Compound & Space group & Functional & Volume [Å³/atom] \\
\hline
Ca3Pt8Au & #160 & r²SCAN & 18.2 \\
NbMnNi6 & P4/mmm & r²SCAN & 11.6 \\
AcMnOsGe2 & #119 & r²SCAN & 20.0 \\
SrNi2S4 & #11 & r²SCAN & 19.2 \\
Ra2Ni(OH)6 & P21/c & r2SCAN+U & 10.9 \\
Ti12RhIn3 & #123 & r²SCAN & 17.9 \\
Fe3Co & #63 & r²SCAN & 11.4 \\
HfPdAgIn & #216 & r²SCAN & 18.2 \\